DFT results

According to revTPSS, Mo1 W1 in Cmmm (-1.5% (001) biaxial strain) (remark: doubtful) has a ΔE vs. the undeformed cell of 12.07 meV per atom.
At the LDA level, Ta3WS8 in Imm2 (+2.4% biaxial strain in the (010) plane) shows a ΔE vs. the undeformed cell of 17.66 meV per atom and an average of the two in-plane principal stresses (tension taken as positive) of 6.448 GPa.
At the PET-OMAD-S (machine-learned potential) level, Ga5AlN6 in Cm (+1.2% biaxial strain in the (001) plane) shows a ΔE vs. the undeformed cell of 4.199 meV per atom and an average of the two in-plane principal stresses (tension taken as positive) of 4.853 GPa.
According to PBE, B20 NiSi (-4.5% [111] uniaxial strain) has a ΔE vs. the undeformed cell of 13.45 meV per atom and a σ$_{uniaxial}$ (tensile > 0) of -7.553 GPa.
According to EAM (force field), Fe4Co3Ni in I4/mmm (+2.4% biaxial strain in the (100) plane, other dimensions held) has a ΔE vs. the undeformed cell of 15.62 meV per atom and an average of the two in-plane principal stresses (tension taken as positive) of 8.655 GPa.
At the PET-OMat-S (machine-learned potential) level, AgAuS in Fddd (-1.2% biaxial strain in the (001) plane) shows a ΔE vs. the undeformed cell of 0.659 meV per atom and an average of the two in-plane principal stresses (tension taken as positive) of -0.407 GPa.
According to PBEsol, rock-salt PbSe in Fm-3m (+2% (001) biaxial strain) has a ΔE vs. the undeformed cell of 9.867 meV per atom and an average of the two in-plane principal stresses (tension taken as positive) of 2.580 GPa.
At the SevenNet-0 (machine-learned potential) level, Ba1 Pt5 in P6/mmm (-0.75% (0001) biaxial strain) shows a ΔE vs. the undeformed cell of 1.232 meV per atom and an average of the two in-plane principal stresses (tension taken as positive) of -1.345 GPa.
At the PET-MAD-S 1.6 (machine-learned potential) level, B7N4P3 in R3m (-1.5% biaxial strain in the (0001) plane) shows a ΔE vs. the undeformed cell of 5.895 meV per atom and an average of the two in-plane principal stresses (tension taken as positive) of -7.840 GPa.
At the EAM (force field) level, Ti1 W1 in Pm-3m (+2.4% axial strain along [111] at fixed cross-section) shows a ΔE vs. the undeformed cell of 11.38 meV per atom and a σ$_{uniaxial}$ (tensile > 0) of 8.924 GPa.
At the PBE level, Ga1 N4 Sc3 in R-3m (-1.2% (0001) biaxial strain) shows a ΔE vs. the undeformed cell of 4.742 meV per atom and an average of the two in-plane principal stresses (tension taken as positive) of -5.914 GPa.
At the SevenNet-l3i5 (machine-learned potential) level, Al3 Cu1 In2 O8 in Cm (+0.8% (001) biaxial strain) shows a ΔE vs. the undeformed cell of 1.036 meV per atom and an average of the two in-plane principal stresses (tension taken as positive) of 1.819 GPa.
At the PBEsol level, H7 Re1 Sr3 in P6$_3$/mmc (-3% [0001] uniaxial strain) shows a ΔE vs. the undeformed cell of 4.571 meV per atom and a σ$_{uniaxial}$ (tensile > 0) of -3.033 GPa.
At the PBE+D3(BJ) level, Mo1 Se4 W1 in P-6m2 (+1.5% (0001) biaxial strain) shows a ΔE vs. the undeformed cell of 5.770 meV per atom and an average of the two in-plane principal stresses (tension taken as positive) of 3.234 GPa.
According to PET-MAD-S 1.6 (machine-learned potential), tetragonal CaTiO$_3$ in I4/mcm (+1% (001) biaxial strain) has a ΔE vs. the undeformed cell of 2.203 meV per atom and an average of the two in-plane principal stresses (tension taken as positive) of 3.112 GPa.
At the PET-OMAD-S (machine-learned potential) level, Li4SrSe2Br2 in P4/mmm (+1.5% uniaxial strain along [110], other dimensions held) shows a ΔE vs. the undeformed cell of 0.771 meV per atom and a σ$_{uniaxial}$ (tensile > 0) of 0.653 GPa.
At the PET-OMat-S+D3(BJ) (machine-learned potential) level, Al2 Ga1 In1 N4 in P-42m (+2.25% shear, axes [110] and [001]) shows a ΔE vs. the undeformed cell of 2.552 meV per atom and a shear stress of 3.016 GPa.
At the PBE level, Hf1 O8 Zr3 in I-42m ((110) in-plane biaxial strain of +1.6%, no out-of-plane cell relaxation) shows a ΔE vs. the undeformed cell of 5.291 meV per atom and an average of the two in-plane principal stresses (tension taken as positive) of 4.329 GPa.
At the rev-vdW-DF2 level, Bi1 Ge1 Sb1 Te4 in R3m (-0.8% [1-100] uniaxial strain) shows a ΔE vs. the undeformed cell of 0.370 meV per atom and a σ$_{uniaxial}$ (tensile > 0) of -0.382 GPa.
At the PET-OMat-S (machine-learned potential) level, BeS2 in Cccm (+1.5% biaxial strain in the (001) plane) shows a ΔE vs. the undeformed cell of 3.456 meV per atom and an average of the two in-plane principal stresses (tension taken as positive) of 1.655 GPa.
According to PET-OMat-S (machine-learned potential), moganite (SiO$_2$) (+1% [001] uniaxial strain) has a ΔE vs. the undeformed cell of 0.349 meV per atom and a σ$_{uniaxial}$ (tensile > 0) of 0.833 GPa.
According to PBE, In4 P3 Sb1 in Amm2 (+2.4% [010] uniaxial strain) has a ΔE vs. the undeformed cell of 3.606 meV per atom and a σ$_{uniaxial}$ (tensile > 0) of 1.663 GPa.
At the Stillinger-Weber (force field) level, 8H-ZnS in P6$_3$mc (-1.5% [0001] uniaxial strain) shows a ΔE vs. the undeformed cell of 0.896 meV per atom and a σ$_{uniaxial}$ (tensile > 0) of -1.039 GPa.
According to PBEsol, YScInN3 in C2/m (+1.5% shear strain between [010] and [001]) has a ΔE vs. the undeformed cell of 1.130 meV per atom and a shear stress of 1.899 GPa.